r2SCAN meta-GGA predicts that Mg3Pt2Ag (space group P4/mmm) has a nearest neighbours (Mg–Pt) of 2.70 Å and a nearest neighbours (Mg–Ag) of 2.91 Å.
r2SCAN meta-GGA gives V6CrNi (space group Cmmm) a nearest neighbours (V–Cr) of 2.46 Å, a nearest neighbours (V–V) of 2.50 Å and a nearest neighbours (V–Ni) of 2.55 Å.
r2SCAN+rVV10 gives K3SmDy2S6 (space group C2/m) a nearest neighbours (Dy–S) of 2.76 Å, a nearest neighbours (Sm–S) of 2.81 Å and a nearest neighbours (K–S) of 3.14 Å.
r2SCAN+rVV10 predicts that Tl3RhF7 (space group P1) has a nearest neighbours (Rh–F) of 1.90 Å and a nearest neighbours (Tl–F) of 2.33 Å.
r2SCAN meta-GGA predicts that Ti2VMo (space group Fm-3m) has a nearest neighbours (Ti–Mo) of 2.74 Å and a nearest neighbours (Ti–V) of 2.74 Å.
r2SCAN+U+rVV10 predicts that LiTi2Cl6 (space group C2/m) has a nearest neighbours (Ti–Cl) of 2.45 Å and a nearest neighbours (Li–Cl) of 2.48 Å.
r2SCAN meta-GGA gives Cu3CrSe4 (space group I-42m) a nearest neighbours (Cr–Se) of 2.35 Å and a nearest neighbours (Cu–Se) of 2.39 Å.
r2SCAN+rVV10 gives C14H11BrClNO (space group P-1) a nearest neighbours (C–Br) of 1.89 Å.
r2SCAN+rVV10 predicts that Rb2Cd3Sn2S8 (space group P-1) has a nearest neighbours (Sn–S) of 2.39 Å, a nearest neighbours (Cd–S) of 2.44 Å and a nearest neighbours (Rb–S) of 3.46 Å.
r2SCAN+rVV10 predicts that Ba3S4I2 (space group C2/c) has a nearest neighbours (S–S) of 2.10 Å, a nearest neighbours (Ba–S) of 3.12 Å and a nearest neighbours (Ba–I) of 3.52 Å.
r2SCAN+rVV10 gives C20H11F2NO2 (space group P-1) a nearest neighbours (C–H) of 1.08 Å, a nearest neighbours (C–O) of 1.20 Å, a nearest neighbours (C–F) of 1.34 Å, a nearest neighbours (C–N) of 1.34 Å and a nearest neighbours (C–C) of 1.37 Å.
r2SCAN meta-GGA predicts that RuIr2 (space group P-3m1) has a nearest neighbours (Ru–Ir) of 2.68 Å.
r2SCAN meta-GGA predicts that LaMgCuIn (space group F-43m) has a nearest neighbours (La–In) of 3.13 Å and a nearest neighbours (Mg–Cu) of 3.13 Å.
r2SCAN meta-GGA gives Cs3(B12H12)Cl (space group R-3m) a nearest neighbours (B–H) of 1.20 Å, a nearest neighbours (Cs–H) of 3.08 Å and a nearest neighbours (H–Cl) of 3.46 Å.
r2SCAN+rVV10 gives Rb2HgO (space group Cm) a nearest neighbours (Hg–O) of 2.25 Å and a nearest neighbours (Rb–O) of 2.76 Å.
r2SCAN meta-GGA predicts that CdO (space group P63/m) has a nearest neighbours (Cd–O) of 2.12 Å.
r2SCAN meta-GGA predicts that Hf6ON2 (space group P-31m) has a nearest neighbours (Hf–N) of 2.24 Å and a nearest neighbours (Hf–O) of 2.28 Å.
r2SCAN+rVV10 gives Tl3AgNp2S6 (space group C2/m) a nearest neighbours (Np–S) of 2.69 Å, a nearest neighbours (Ag–S) of 2.75 Å and a nearest neighbours (Tl–S) of 3.13 Å.
r2SCAN+rVV10 predicts that C2H6PONSCl2 (space group P-1) has a nearest neighbours (C–H) of 1.09 Å, a nearest neighbours (O–S) of 1.45 Å, a nearest neighbours (N–S) of 1.55 Å, a nearest neighbours (P–N) of 1.62 Å and a nearest neighbours (P–Cl) of 2.14 Å.
r2SCAN+rVV10 predicts that iron diindium tetraselenide (FeIn2Se4) (space group I-42m) has a nearest neighbours (Fe–Se) of 2.45 Å and a nearest neighbours (In–Se) of 2.60 Å.
r2SCAN meta-GGA gives Y3Mg3Rh2Cu (space group P-62m) a nearest neighbours (Mg–Cu) of 2.68 Å, a nearest neighbours (Mg–Rh) of 2.84 Å and a nearest neighbours (Y–Rh) of 2.97 Å.
r2SCAN meta-GGA predicts that MnPd3Sb (space group P4/mmm) has a nearest neighbours (Mn–Pd) of 2.75 Å, a nearest neighbours (Pd–Sb) of 2.76 Å and a nearest neighbours (Pd–Pd) of 2.79 Å.
r2SCAN+rVV10 gives Li2In2TeSe3 (space group C2) a nearest neighbours (Li–Se) of 2.53 Å, a nearest neighbours (In–Se) of 2.60 Å and a nearest neighbours (Li–Te) of 2.74 Å.
r2SCAN meta-GGA gives Ba3Ir4Sn4 (space group I-43m) a nearest neighbours (Ir–Sn) of 2.64 Å and a nearest neighbours (Ba–Sn) of 3.39 Å.
r2SCAN meta-GGA predicts that La2ScRh4Ge3 (space group P-4m2) has a nearest neighbours (Rh–Ge) of 2.48 Å, a nearest neighbours (Sc–Rh) of 2.64 Å and a nearest neighbours (La–Rh) of 3.20 Å.
r2SCAN+rVV10 predicts that FrRbAt2 (space group R-3m) has a nearest neighbours (Rb–At) of 3.76 Å and a nearest neighbours (Fr–At) of 3.97 Å.
r2SCAN+rVV10 gives C6H16Cu2N2O12 (space group P-1) a nearest neighbours (H–O) of 0.98 Å, a nearest neighbours (H–C) of 1.10 Å, a nearest neighbours (C–O) of 1.24 Å, a nearest neighbours (N–C) of 1.29 Å and a nearest neighbours (N–Cu) of 1.90 Å.
r2SCAN meta-GGA predicts that ScNi6Si6 (space group P6/mmm) has a nearest neighbours (Si–Si) of 2.33 Å, a nearest neighbours (Ni–Si) of 2.36 Å and a nearest neighbours (Sc–Si) of 2.60 Å.
r2SCAN meta-GGA predicts that LaZrTi (space group P4/nmm) has a nearest neighbours (Ti–Ti) of 2.74 Å, a nearest neighbours (Zr–Ti) of 2.90 Å and a nearest neighbours (La–Zr) of 3.45 Å.
r2SCAN+U predicts that BaInCr2O8 (space group P-3) has a nearest neighbours (Cr–O) of 1.63 Å, a nearest neighbours (In–O) of 2.14 Å and a nearest neighbours (Ba–O) of 2.91 Å.
r2SCAN+rVV10 gives ammonium fluoride (NH4F) (space group P63mc) a nearest neighbours (N–H) of 1.04 Å and a nearest neighbours (H–F) of 1.65 Å.
r2SCAN+rVV10 gives AgSnSeS (space group P4mm) a nearest neighbours (Sn–S) of 2.44 Å, a nearest neighbours (Ag–S) of 2.74 Å and a nearest neighbours (Ag–Se) of 2.78 Å.